{"compound": "Ca1 K1 O4 Rb1 Sn1", "space_group": "#10", "method": "mBEEF", "effective mass of electrons [m_0]": 0.37}
{"compound": "Ir1 O3 Sr2", "space_group": "#71", "method": "r2SCAN meta-GGA", "calculated density [g/cm³]": 7.595, "average nearest-neighbor distance [Å]": 2.155, "cell parameter a [Å]": 3.664, "unit-cell edge length b [Å]": 3.827, "unit-cell edge length c [Å]": 12.96, "mean bond length between the Sr site and its 7 nearest neighbours [Å]": 2.628}
{"compound": "Sc2MnNbO7", "space_group": "Cm", "method": "vdW-DF-cx", "remark": "doubtful", "harmonic average of the effective mass of holes over crystal directions [m_0]": 4.044}
{"compound": "Ti5Al2", "space_group": "C2/m", "method": "r2SCAN meta-GGA", "remark": "without LO-TO splitting", "highest phonon wavenumber at q = 0 (without LO–TO splitting) [cm-1]": 328}
{"compound": "As1 Ba2 Sn1 Zn2", "space_group": "#187", "method": "MACE-MPA-0 (machine-learned potential)", "lowest zone-center optical phonon frequency (negative if imaginary) [cm-1]": 58.84}
{"compound": "Cd2 Zn1", "space_group": "#12", "system": "constrained to the Au₂Zn lattice", "method": "HSE06 hybrid DFT", "theoretical electronic band gap [eV]": 0.00}
{"compound": "Ca1 Si1 Te4 Zn1", "space_group": "#82", "method": "r2SCAN meta-GGA", "calculated density [g/cm³]": 4.409, "average nearest-neighbor distance [Å]": 2.626, "cell parameter a [Å]": 7.107, "unit-cell edge length c [Å]": 9.604, "average distance d_avg from Ca to the 4 nearest atoms [Å]": 3.128, "average distance d_avg from Zn to the 4 nearest atoms [Å]": 2.630}
{"compound": "SrCaPt3Zn", "space_group": "R3m", "system": "+1.5% uniaxial strain along [1-100]", "method": "r2SCAN meta-GGA", "lowest zone-center optical phonon frequency (negative if imaginary) [cm-1]": 76.28}
{"compound": "Bi1 Hg1 Na1 S4", "space_group": "#82", "method": "r2SCAN meta-GGA", "remark": "doubtful", "relative permittivity ε_r (electronic contribution, averaged over directions)": 5.691, "zero-frequency electronic refractive index (directional average)": 2.385}
{"compound": "AgAu5In2", "space_group": "I4/mmm", "method": "DFT (PBEsol)", "remark": "doubtful: the cell and its end members may not have kept one structure", "E_mix (ref. Ag₃In and Au₃In, both Pm-3m) [meV per atom]": -18.21}
{"compound": "Cd5SSe4", "space_group": "R3m", "method": "DFT-LDA", "theoretical min. direct gap [eV]": 0.393}
{"compound": "CdZn5SSe5", "space_group": "Cm", "system": "+1.2% shear strain between [001] and [010]", "method": "r2SCAN meta-GGA", "remark": "without LO-TO splitting", "highest phonon wavenumber at q = 0 (without LO–TO splitting) [cm-1]": 307}